Calculated properties

Within r2SCAN, Na$_5$NdW$_4$O$_{16}$ [I4$_1$/a] is found to have an elastic stiffness constant C$_{11}$ of 87.3 GPa, an elastic stiffness constant C$_{12}$ of 35.8 GPa, an elastic stiffness constant C$_{13}$ of 38.6 GPa, an elastic stiffness constant C$_{33}$ of 80.7 GPa, an elastic stiffness constant C$_{44}$ of 21.9 GPa and an elastic stiffness constant C$_{66}$ of 20.2 GPa. Ru$_2$CrGa [P4/mmm] was studied in r2SCAN, where its avg. Bader vol. (Ru) equals 16.3 Å^3, its avg. Bader vol. (Cr) equals 9.4 Å^3 and its avg. Bader vol. (Ga) equals 10.9 Å^3.